First-principles data

Task: estimate the PBE+D3(BJ) result for Zn3SSeTe in P3m1, trigonal (ε_biax = -0.75% in the (0001) plane).
Answer: computed Eg 0.41 eV

Task: estimate the DFT-PBEsol result for Hf2SnO6 in P-3m1, trigonal (at p = 10 GPa).
Answer: frequency of the lowest Γ-point optical mode (negative values denote imaginary frequencies) 95.25 cm-1

Q: What does DFT-PBEsol give for NiCo2Al6 in P4/mmm (at 4 GPa)?
A: The electronic DOS in a window of about ±0.2 eV centered on the Fermi energy is 0.493 states/eV per atom.

Q: What does PET-OMat-S (machine-learned potential) give for a two-dimensional crystal of WPBr?
A: The frequency of the lowest Γ-point optical mode (negative values denote imaginary frequencies) is 136.0 cm-1.

Task: estimate the DFT-r2SCAN result for VMo3N4 in P-3m1, trigonal.
Answer: volume 9.7 A^3/atom

Task: estimate the DFT-PBE result for a two-dimensional crystal of ZrSSe (both in-plane lattice constants changed by +1%).
Answer: strain-induced change in total energy 2.180 meV atom⁻¹ and mean normal membrane stress (tension positive) 0.833 N/m

Q: What does revPBE give for CaCdSSe in Pmm2, orthorhombic?
A: The formation energy is -1.25 eV per atom.

Q: What does DFT-PBEsol give for niccolite (NiAs) (at p = 2.5 GPa) (remark: without LO-TO splitting)?
A: The maximum zone-center phonon frequency (no LO-TO splitting) is 336 cm-1.

Task: estimate the DFT-PBEsol result for Mn2AuZn in P4/mmm, tetragonal.
Answer: cell length a 3.170 angstrom, lattice parameter c 5.694 angstrom, density ρ 10.80 g/cm^3, mean nearest-neighbour distance 2.632 angstrom, shortest Mn–neighbor distance in the first coordination shell 2.609 angstrom and longest Mn–neighbour distance in the first coordination sphere 3.170 angstrom

Q: What does HSE06@PBE give for a two-dimensional crystal of BiSbSe3?
A: The computed lowest direct bandgap is 1.485 eV.

Task: estimate the DFT-PBE result for Cd2HgZnSe4 in Cm, monoclinic.
Answer: shortest Hg–neighbor distance in the first coordination shell 2.706 angstrom and longest Hg–neighbour distance in the first coordination sphere 2.720 angstrom

Task: estimate the DFT-PBE result for a sheet of NbTe2 (-1.2% biaxial strain in its plane).
Answer: WF 4.99 eV

Task: estimate the DFT-PBEsol result for CoNi5O6 in P-3m1, trigonal (ε_biax = +2.4% in the (0001) plane).
Answer: perpendicular strain ε⊥ along the (0001) normal -3.079 %

Task: estimate the DFT-PBE result for Li4AgBr5 in R-3m, rhombohedral (lattice parameters set to Li4AgCl5 values).
Answer: mean nearest-neighbour distance 2.607 angstrom and ⟨d⟩ from the Br site to its 6 NNs 2.628 angstrom

Q: What does SevenNet-l3i5 (machine-learned potential) give for YLuO3 in P3m1, trigonal (remark: without LO-TO splitting)?
A: The maximum zone-center phonon frequency (no LO-TO splitting) is 502 cm-1.

Q: What does DFT-PBE give for rock-salt VN in Fm-3m (on the lattice of VO)?
A: The total magnetic moment per atom is 0.00 μB/atom.